Calculated properties

[r2SCAN+rVV10] substrate-free ZrO2 film with a thickness of 5 cation layers, cut parallel to the (010) plane of the polar Pca21 crystal, polar axis c, bare (remark: not checked against measurements; it may have no barrier to the lower form; only metastable): effective coordination number in cation layer 5 (counted from the face with the higher vacuum level) = 5.4